Sn₂SeSO₁₀ [C2, #5] (under 4.5 GPa) was studied in HSE06+BSE, where its binding energy of the lowest zero-momentum exciton equals 0.890 eV and its refractive index n at 589 nm with electron-hole interaction equals 1.827.
C$_{14}$H$_{24}$Sn$_{2}$ [C2/m] was studied in HSE06+BSE, where its binding energy of the lowest zero-momentum exciton equals 2.403 eV, its lowest dipole-allowed exciton energy equals 4.876 eV and its refractive index n at 589 nm with electron-hole interaction equals 1.748.